| crystal | symmetry | case | theory | average DOS within approximately ±0.4 eV of the Fermi level [states/eV per atom] |
|---|---|---|---|---|
| Mg3Pt3Zn2 | P63/mcm | Ga substituting for Zn, 1 in 8 | r2SCAN+SOC | 0.360 |